First-principles data

formula & theory & remark & 0 K thermochemical threshold energy [eV] \\
\hline
electron-attachment-induced cleavage of vapor-phase NiClBr into neutral NiCl and the atomic bromine anion & CCSD(T)//ωB97X-D3(BJ) & not checked against measurements & 0.09 \\
the gas-phase dissociative ionization e⁻ + Ru(allyl)I(CO)2 → RuI(CO)2 + allyl⁺ + 2 e⁻ & r²SCAN-D4//ωB97X-D3(BJ) & not checked against measurements & 10.64 \\
the gas-phase dissociative ionization e⁻ + SiH2Et2 → SiHEt2 + H⁺ + 2 e⁻ & ωB97M-V//ωB97X-D3(BJ) & not checked against measurements & 17.46 \\
formation of the NClBr⁺/Br⁻ ion pair in electron collisions with free NClBr₂ molecules & PBE0-D3(BJ)//ωB97X-D3(BJ) & not checked against measurements & 7.60 \\
gas-phase negative ion formation via e⁻ + GeH₂F₂ → GeHF₂⁻ + H & CCSD(T)//ωB97X-D3(BJ) & not checked against measurements & 0.99 \\
the gas-phase dissociative electron attachment e⁻ + imidazole → C3H3N2⁻ (SMILES C1=CN=C[N]1) + H & CCSD(T)//ωB97X-D3(BJ) & not checked against measurements & 1.48 \\
electron-attachment-induced cleavage of vapor-phase TiClBr₂ into neutral TiClBr and the atomic bromine anion & B2GP-PLYP-D3(BJ)//ωB97X-D3(BJ) & not checked against measurements & 0.59 \\
gas-phase dissociative electron attachment e⁻ + SiF2(NHtBu) → SiF2 + NHtBu⁻ & PBE0-D3(BJ)//ωB97X-D3(BJ) & not checked against measurements & 1.82 \\